Calculated properties

Crystal, Symmetry, Case, Functional, Mean distance to the nearest neighbour [Å], Distance between the film's outermost nuclei [Å], Shortest distance between two atoms [Å]
InZnLaMg, F-43m, "(110) surface, film thickness 7.7 Å", r2SCAN, 3.051, 5.917, 3.001
GaCu3Au3, P63/m, "(0001) surface, film thickness 11.2 Å", r2SCAN, 2.592, 9.249, 2.557